First-principles data

* Al4Ga3InN8 [P3m1], uniaxial strain ∥ [0001]: +2.25%: DD-RSH-CAM calculated band gap 2.8 eV
* Ru3CoNiSi5 [P4mm], at 8 GPa: DFT-PBEsol calculated band gap 0.0 eV
* Ca2Cu2CoO2S2 [I4/mmm]: DFT-HSE06 calculated band gap 0.0 eV
* ZnIrLaCa [Amm2], uniaxial strain ∥ [001]: -1.5%: HSEsol+SOC calculated band gap 0.0 eV
* Ga7P2As3Sb2 [R3m]: DFT-r2SCAN calculated band gap 0.0 eV
* Sc4CSeS2 [Imma], Imma chemical order, 46% hetero-pairs: DFT-HSE06 calculated band gap 0.0 eV
* Zn2Cd5Se3Te4 [R3m], [1-100], [11-20] shear strain component = +3.38%: DFT-PBEsol (remark: doubtful: the gap is so narrow that the bands may be crossed or inverted) calculated band gap 0.1 eV
* PtAlNi [P3m1]: AM05 calculated band gap 0.0 eV
* In2GeTe [I-42d]: r2SCANh calculated band gap 0.6 eV
* Al2Co4WTa [P4/mmm]: PBEsol+SOC calculated band gap 0.0 eV
* Pt5Ag [P4/mmm]: DFT-HSE06 calculated band gap 0.0 eV
* MgCd3Zn2Te6 [Cm]: SCAN+rVV10 calculated band gap 1.2 eV
* Al4CuCo2 [C2/m]: HSE12s calculated band gap 0.0 eV
* RhOsLa2Si4 [Amm2], uniaxial strain ∥ [100]: +2%: DFT-r2SCAN calculated band gap 0.0 eV
* YB6 [Pm-3m], uniaxial strain ∥ [111]: +2%: AM05 calculated band gap 0.0 eV
* Tl2Se [P-3m1]: rMS-RPBEl calculated band gap 0.2 eV